DFT results

We ran r2SCAN+rVV10 on Cd2ZnSe2S (space group Cmc21) (anion: S) and found that its ΔE_hydrolysis (to H2S) is 0.40 eV per H₂O.
When a neutral vacancy on the N sublattice (VN) in Sc4HfN4 (space group R-3m) is calculated with r²SCAN, the net magnetic moment of the vacancy supercell relative to the pristine supercell is 0.00 μB.
We ran r2SCAN+rVV10 on CaMg4Zn2 (space group P42/mnm) and found that its theoretical density is 2.88 g/cm^3, its formation energy with respect to competing phases is 24 meV atom⁻¹, its cohesive energy per atom is 1.95 eV per atom and its DOS at the Fermi level is 0.55 per eV per atom.
We ran r2SCAN+rVV10 on YSc2N3 (space group P-3m1) and found that its formation enthalpy is -2.13 eV per atom.